First-principles data

We ran r²SCAN+D3(BJ) on C5H4O3 in P21/c (remark: doubtful) and found that its mean electron effective mass is 3.04 m_e.